According to rev-vdW-DF2, Ta(NH2)F5* → Ta(NH2)F4* + F* on the N-terminated ε-TaN(10-11) surface has a TS Ta···F distance (bond cleavage) of 3.14 Å and an absolute value of the transition-state imaginary frequency, frozen slab of 133 1/cm.